First-principles data

According to PBEsol on HSE06 geometries, Zr on Al's site next to a vacancy of N in wurtzite AlN (P63mc) (charge 0, spin 1, about Cs symmetry, nucleus: Al with 4 N at 1.87 to 1.90 Å, 5.31 Å from the atom with the most spin, mean of 2 alike) (remark: rough, as it's sensitive to the k-mesh; the isotropic part lacks core polarization) has an isotropic hyperfine parameter a for ²⁷Al of 6.46 MHz and a ²⁷Al anisotropic hyperfine constant b (A∥ = a + 2b) of 0.91 MHz.
At the r2SCAN on HSE06 geometries level, Ta replacing Al in α-aluminum oxide (R-3c) (charge +1, spin 1/2, about C1 symmetry, nucleus: Al with 6 O at 1.84 to 1.99 Å, 3.54 Å from the atom with the most spin) (remark: the isotropic part lacks core polarization) shows an isotropic hyperfine parameter a for ²⁷Al of 25.6 MHz and a ²⁷Al anisotropic hyperfine constant b (A∥ = a + 2b) of 1.70 MHz.
According to PBEsol on HSE06 geometries, Al on Zr's site next to La on Zr's site in HfZrO4 (Pc) (polar orthorhombic phase, Hf and Zr in alternate (001) planes, charge -1, spin 1/2, about C1 symmetry, nucleus: Al with 4 O at 1.82 to 1.87 Å, part of the defect, 2.82 Å from the atom with the most spin) (remark: this charge is never the stable one; the isotropic part lacks core polarization) has an isotropic hyperfine parameter a for ²⁷Al of -9.87 MHz and a ²⁷Al anisotropic hyperfine constant b (A∥ = a + 2b) of 0.75 MHz.
At the hybrid DFT (HSE06) level, a defect pair of Al replacing Sn and Al replacing Sn in rutile stannic oxide (charge -1, spin 1/2, about Cs symmetry, nucleus: Al with 6 O at 1.87 to 2.16 Å, part of the defect, 2.16 Å from the atom with the most spin) (remark: the isotropic part lacks core polarization) shows an isotropic hyperfine parameter a for ²⁷Al of -10.9 MHz and a ²⁷Al anisotropic hyperfine constant b (A∥ = a + 2b) of 0.89 MHz.
At the DD-PBE0 on HSE06 geometries level, a defect pair of Al replacing Hf and an O-site vacancy in polar orthorhombic hafnia (Pca2_1) (charge +2, spin 1/2, on the O site with 4 Hf at a mean 2.18 Å, about C1 symmetry, nucleus: Al with 6 O at 1.92 to 1.96 Å, part of the defect, 1.93 Å from the atom with the most spin) (remark: the electron may be partly the host's own; the isotropic part lacks core polarization) shows an isotropic hyperfine parameter a for ²⁷Al of -26.2 MHz and a ²⁷Al anisotropic hyperfine constant b (A∥ = a + 2b) of 0.94 MHz.
According to DD-PBE0 on HSE06 geometries, Al on Zr's site next to Si on Zr's site in monoclinic ZrO2 (P21/c) (charge 0, spin 1/2, about C1 symmetry, nucleus: Al with 6 O at 1.87 to 2.02 Å, part of the defect, 4.98 Å from the atom with the most spin) (remark: a lower, rearranged state exists; the isotropic part lacks core polarization) has an isotropic hyperfine parameter a for ²⁷Al of 0.09 MHz and a ²⁷Al anisotropic hyperfine constant b (A∥ = a + 2b) of 0.31 MHz.